Computed values

Formula & Space group & Case & Theory & Remark & Result \\
\hline
gas-phase dissociative electron attachment e⁻ + Al(allyl)Me2 → AlMe2⁻ + allyl & - & - & B2GP-PLYP-D3(BJ)//ωB97X-D3(BJ) & not checked against measurements & 0 K thermochemical limit for the reaction 2.08 eV \\
amorphous SiCN:H with a hydrogen content of 39 at.% (simulation cell Si36N22C28H54) & - & reaction Si-N + HF → Si-F + H-N of one molecule with one Si-N bond, at one 1.73 Å bond picked as typical, with the attacked Si bonded to 1 H and 3 N, and the leaving N to 3 Si at angles of 100° and 131° to the bond & PBE0-D3(BJ) on r²SCAN+rVV10 geometries & the glass is a bond-switching model; the attacked bond doesn't fully break; a higher saddle may lie on the way & computed zone-centre energy gap of the cell at the reaction's saddle point 5.72 eV \\
InAs & F-43m & antiphase boundary on (110), after sliding sideways from the ideal structure, under 3% tensile strain along the plane's normal, counting the work against that constant stress & HSE06 on r²SCAN geometries & not checked against measurements; the cell has little or no gap & fault energy per unit area 421 mJ/m² \\
Ta2C & No. 164 & Mo diffusion by exchange with a vacancy, on Ta's site, paired with a vacancy of Ta & RPBE on r²SCAN geometries & not checked against measurements & Eb(solute–vacancy), with Eb > 0 for attraction 0.09 eV \\
water-solvated [Cu(C7H6N2)(OH)] complex & - & linear, singlet, ligand bound by 1 ring N, protonated at ring N; ligand, in any protonation state: benzimidazole & B3LYP-D4/C-PCM with no outer waters & - & highest harmonic vibrational frequency 3799 1/cm \\
amorphous phase of In-Ga-Zn-O with 1:3:2 cation stoichiometry & - & O atom (bonded to 2 Ga and 1 Zn; 3.17 Å from the defect) at an O vacancy holding one H (charge +1; as H on metal; the missing O was bonded to 1 In, 1 Ga and 1 Zn; nearest metals Zn at 1.7 Å, Ga at 2.0 Å, In at 2.6 Å, Ga at 3.1 Å and Ga at 3.2 Å) & r2SCAN meta-GGA & not checked against measurements; a learned potential made the glass; without the cell's charged background, about 0.2 eV higher per unit of positive charge; with the core hole its sign may differ & initial-state oxygen 1s core-electron binding energy minus its mean value in the film without defects -0.13 eV; ΔEB(O 1s, initial state) with respect to the same site in the defect-free cell 0.14 eV \\
isolated neutral Ar–In atom pair & - & lowest electronic state found, positive if the In end is positive & scalar-relativistic r²SCAN & - & dipole moment μ at an interatomic distance of 0.25 Å 1.73 D; dipole moment μ at an interatomic distance of 0.3 Å 2.25 D; dipole moment μ at an interatomic distance of 0.35 Å -2.68 D; dipole moment μ at an interatomic distance of 0.4 Å -4.11 D; dipole moment μ at an interatomic distance of 0.45 Å -3.48 D; dipole moment μ at an interatomic distance of 0.5 Å -3.13 D \\
reaction CO* → C* + O* on Si-terminated tetragonal WSi2(112) & - & - & RPBE//rev-vdW-DF2 & not checked against measurements; the surface itself rearranges & reaction energy for separately adsorbed reactants and products -0.42 eV \\
gas-phase dissociation SnMe3(NHMe) → SnMe3 + NHMe & - & - & r²SCAN-D4//ωB97X-D3(BJ) & not checked against measurements & energy required to break the bond at T = 0 K 2.69 eV \\
diamond cubic Si & Fd-3m & interstitial Os, charge 0, spin 1, about Td symmetry, nucleus: Os with 10 Si at 2.45 to 2.72 Å, part of the defect and with the most spin & r²SCAN on HSE06 geometries & transition-metal guests' couplings missed their lab check; the orbital term is left out, and may be large; the isotropic part lacks core polarization; in a test radical the isotropic part was over 25% off the all-electron value & b(¹⁸⁹Os) (with A∥ = a + 2b) 0.00 MHz \\
bond scission in a free AlF(OH)2 molecule to form AlF(OH) and OH & - & - & ωB97M-V//ωB97X-D3(BJ) & not checked against measurements & energy required to break the bond at T = 0 K 5.52 eV \\
adsorbate-free Ru(0001) & - & N atom (in C4H12N2Si; bonded to 2 C and Si, and to Ru of the surface) of reacted SiH2(NMe2)2 (split into C4H13N2Si (on Ru) and H (on Ru)), coverage 0.99 per nm² & r²SCAN ΔSCF on r²SCAN+rVV10 geometries & its lab check passed, but had no case like this; other products may be lower & binding energy of the N 1s photoemission line (zero at the Fermi level, calibrated using one measured line) 398.87 eV \\
amorphous In-Zn-O with In:Zn = 2:1 & - & O atom (bonded to 3 In at 2.14 to 2.18 Å), defect-free, quenched sample 2 & r2SCAN meta-GGA & such values missed their lab check; a learned potential made the glass & oxygen-17 quadrupolar coupling C_Q 3.15 MHz; quadrupolar asymmetry parameter ηQ 0.80 \\
amorphous SiO2 & - & one triplet O2 molecule, at one cell's bottleneck, in a ring of 7 Si and 7 O atoms, centred 2.1 Å from the nearest atom of the undisturbed glass, closest contact O to O 2.59 Å & PBE0-D3(BJ) on r²SCAN+rVV10 geometries & not checked against measurements; a learned potential made the glass; the search can miss sites where the gas takes an electron or reacts & Ea for permeation (highest transition state on the easiest route through the glass vs. the free gas) 0.66 eV; migration energy Em (deepest site to the peak of the lowest-barrier path across the glass) 0.89 eV \\
perovskite SrTiO3 with 4 Ba for Sr in 8 formula units & - & one quasi-random cell, (001) film at +2% biaxial strain, space group Ama2, pseudocubic axes a ≤ b, single domain at 0 K and fixed strain & GGA-PBEsol & the same calculation in r2SCAN+rVV10 missed its lab check; for one orientation of the dopants; the cell is polar, so this may be a frozen ferroelectric's response; omits the quantum motion that keeps real SrTiO3 non-polar & out-of-plane differential permittivity averaged over fields from −1 to +1 MV/cm 102; P_ind normal to the film (E = 1 MV/cm) 8.93 μC/cm2; stored energy density at an out-of-plane field of 1 MV/cm 4.27 J/cm³ \\
gaseous GeBrI2 & - & name: bromodiiodogermyl radical & ωB97X-D3(BJ) & - & harmonic normal-mode frequency no. 1 of 6 counted from the lowest 63 1/cm; harmonic normal-mode frequency no. 2 of 6 counted from the lowest 74 1/cm; harmonic normal-mode frequency no. 3 of 6 counted from the lowest 101 1/cm; harmonic normal-mode frequency no. 4 of 6 counted from the lowest 223 1/cm; harmonic normal-mode frequency no. 5 of 6 counted from the lowest 286 1/cm; harmonic normal-mode frequency no. 6 of 6 counted from the lowest 318 1/cm \\
low-density amorphous InGaZnO4 (5.53 g/cm³) & - & Zn atom (bonded to 5 O; 3.76 Å from the defect) at an O vacancy holding one H (charge -1; as H on metal; the missing O was bonded to 3 In and 1 Ga; nearest metals Ga at 2.0 Å, In at 2.2 Å, In at 2.3 Å, In at 2.7 Å and In at 3.0 Å) & LAK on r²SCAN geometries & such values missed their lab check; a learned potential made the glass; metals trap two of the electrons, and in HSE06 such forms are almost never as stable as charge +1; the sign means little, as η is near 1 & QCC C_Q for Zn-67 -13.6 MHz \\
zinc blende Si0.5Ge0.5 & - & Tc incorporated on the Si sublattice (TcSi), an ordered alloy, net spin 1 μB at charge 0 and 0 μB at charge -1 & HSE06 hybrid DFT & - & ε(0/-) − Ev 0.43 eV; Ec − ε(0/-) 0.66 eV \\
Sc-doped wurtzite GaN (33.3% of cations replaced), dopants in full columns along [0001] & - & stress-free, Ga32Sc16N48 cell, lowest unconstrained path found for polarization reversal in 48 formula units & r²SCAN+rVV10 & - & cell volume per cation at the saddle point 24.97 Å³; c/a ratio in the transition-state geometry 1.594; computed Eg (at the transition state) 2.6 eV \\
amorphous In-Ga-Zn oxide (In:Ga:Zn = 1:2:1) & - & O atom (bonded to 1 In, 1 Ga and 1 Zn; to 1 In, 1 Ga and 2 Zn without the defect; 3.39 Å from the defect) at interstitial H (charge +1; as a hydroxyl; nearest metals Zn at 2.4 Å, In at 2.6 Å, In at 2.6 Å, Ga at 2.9 Å and Ga at 3.0 Å) & r2SCAN meta-GGA & such values missed their lab check; a learned potential made the glass & oxygen-17 quadrupolar coupling C_Q 5.25 MHz; quadrupolar asymmetry parameter ηQ 0.05 \\
Na_W in a-W2C & - & mean over sites & RPBE on r²SCAN geometries & not checked against measurements; a learned potential made the glass; only 2 sites gave a value; sites were chosen for an easy hop of the host's atom & binding energy to a neighboring W vacancy (positive = attractive) -0.04 eV \\
an interstitial N2 molecule in amorphous In-Ga oxide (In:Ga = 1:5) & - & at a site beside a void where it rests at charge 0 as an N2 molecule, with N bonded to no metal, and N bonded to no metal, Fermi level at the conduction band minimum, against N2 gas & HISS & a learned potential made the glass; not checked against measurements; without dispersion; one site in one model & energy of formation for charge state 0 1.42 eV \\
reaction of adsorbed cyclo[C(CH2)CHCHCHCH] with adsorbed O to adsorbed cyclo[C(CH)CHCHCHCH] and OH on Ir(211) & - & - & r²SCAN+rVV10//rev-vdW-DF2 & the same calculation in rev-vdW-DF2 missed its lab check & activation energy relative to the separately adsorbed reactants 1.76 eV \\
monoclinic HfO2 & - & complex of N incorporated on the O sublattice and N incorporated on the O sublattice (NO–NO), charge +1, spin 1/2, on the O site with 3 Hf at a mean 2.08 Å and the O site with 3 Hf at a mean 2.08 Å, about C1 symmetry, nucleus: Hf with 6 O at 2.05 to 2.25 Å and 1 N at 2.19 Å, 2.19 Å from the atom with the most spin & HSE06 hybrid DFT & - & integrated spin magnetization in the atom's Voronoi volume 0.005 electrons; d contribution to the site's PAW-sphere spin magnetisation 0.002 electrons \\